When a C atom (in CO; bonded to O, and to C and Si of the surface) of reacted CO (turned into C2H3O (with CH3 from the slab, on Si)) on CH3-terminated α-cristobalite SiO2(101) (4.9 Si-CH3/nm²) (surface coverage 0.61 nm⁻²) is calculated with PBEsol ΔSCF on r2SCAN+rVV10 geometries (remark: not checked against measurements; other products may be lower; less sure, as electrons probably drifted into a level that the hole pulls down), the chemical shift ΔEb of the carbon 1s binding energy relative to carbon bonded to oxygen in CO vapour is -4.55 eV.